First-principles data

Within HSE06, TiSn$_{2}$Pt$_{2}$S$_{10}$ (space group P3m1) is found to have a calculated band gap of 0.8 eV. ordered IrSnSe$_{0.5}$S$_{0.5}$ (space group Pc) was studied in TPSSh, where its calculated band gap equals 1.0 eV. Within HSE06, CaB$_{2}$F$_{8}$ (space group P$\bar{3}$m1) (under biaxial strain of +0.8% in the (0001) plane) is found to have a calculated band gap of 10.2 eV. Zn$_{2}$Pb$_{3}$SnS$_{6}$ (space group P3m1) was studied in HSE06 (remark: doubtful: it relaxed to a cell whose proportions differ from the given one's by over 8%), where its calculated band gap equals 0.6 eV.